{"compound": "CaCu3O4", "space_group": "Pm-3n", "method": "r2SCANh", "largest local moment [μB]": 0.63, "magnetic polarization J [T]": 0.00, "magnetic energy difference ΔE = E_other − EFM (lowest-energy other order) [meV per magnetic atom]": -61}
{"compound": "RhGe2", "space_group": "C2/m", "method": "r2SCAN", "total magnetic moment per atom [Bohr magnetons per atom]": 0.00}
{"compound": "RhPTe", "space_group": "P213", "method": "r2SCAN", "modulus of rigidity (G) [GPa]": 94, "Young modulus [GPa]": 231}
{"compound": "Ti2WO6", "space_group": "Cm", "system": "gap: HSE06, wavelength: 248, period: 100, width: 30, height: 150", "method": "Meep, on r2SCAN+U with the gap of HSE06", "extinction ratio of the wire grid at 248 nm [dB]": 29.9, "transmission of the wire grid at 248 nm [%]": 45}
{"compound": "CaSnSe2", "space_group": "I41/amd", "system": "temperature: 300, bands: hse06, doping: 19", "method": "Boltzmann transport with scattering in proportion to the density of states (r2SCAN's bands fitted to HSE06's, with spin-orbit coupling)", "Seebeck coefficient α at 300 K for 10¹⁹ cm⁻³ electron doping with relaxation time τ ∝ 1/DOS [uV/K]": -206, "Seebeck coefficient α at nh = 10¹⁹ cm⁻³ and T = 300 K with relaxation time τ ∝ 1/DOS [uV/K]": 239}
{"compound": "NiIr3Ge4", "space_group": "Pm", "method": "r2SCAN", "enthalpy of formation [eV/atom]": -0.34}
{"compound": "BaNi4O8", "space_group": "P-3m1", "method": "r2SCAN+U", "ρ [g/cc]": 4.85, "energy above the convex hull of competing phases [meV/atom]": 79}
{"compound": "Ba6CoSc2Ta3O18", "space_group": "P-6m2", "method": "HSE06", "calculated direct band gap [eV]": 3.47, "calculated band gap in the presence of spin-orbit coupling [eV]": 3.37}
{"compound": "Hf13Zr4C8", "space_group": "P3m1", "method": "r2SCAN", "total magnetic moment per atom [Bohr magnetons per atom]": 0.00}
{"compound": "YScTe2Se2", "space_group": "P21", "system": "temperature: 300", "method": "Boltzmann equation in r2SCAN", "average κL at 300 K (BTE, r2SCAN) [W/m-K]": 0.79, "r2SCAN BTE phonon thermal conductivity κph in the direction of poorest heat conduction at 300 K [W/m-K]": 0.56, "ratio of largest to smallest principal lattice thermal conductivity at 300 K from the phonon Boltzmann equation at the r²SCAN level": 1.83, "r2SCAN BTE mode-averaged phonon linewidth normalized by frequency at 300 K [%]": 5.00, "coherence fraction κC/(κP + κC) at 300 K from r2SCAN BTE calculations [%]": 21.24}
{"compound": "BiSn4PTe4", "space_group": "R3m", "method": "r2SCAN", "enthalpy of formation [eV/atom]": -0.18}
{"compound": "KAu3SnSi2Te6", "space_group": "P312", "method": "r2SCAN+rVV10", "enthalpy of formation [eV/atom]": -0.25}